Computed values

- rhombohedral Ti<sub>2</sub>In<sub>2</sub>N (space group #166): HSEsol electronic DOS in a window of about ±0.4 eV centered on the Fermi energy 0.409 states/eV per atom
- orthorhombic Pb<sub>7</sub>Se<sub>4</sub>Te<sub>3</sub> (space group #71): HSE06 hybrid DFT calculated largest gap near E<sub>F</sub> 0.887 eV, calculated gap between the highest occupied and lowest unoccupied levels 0.887 eV